First-principles data

We ran r2SCAN on HSE06 geometries on substitutional platinum in Si (S = 1/2 center, net charge +1, symmetry ~C3v) and found that its combined contribution of all platinum atoms to the net spin magnetisation is 0.19 electrons and its combined contribution of all silicon atoms to the net spin magnetisation is 0.81 electrons.